First-principles data

At the r2SCAN+D3(BJ) level, Bi$_2$InSbSTe$_5$ in Pm shows a reciprocal of the direction-averaged inverse hole effective mass of 0.257 m_0.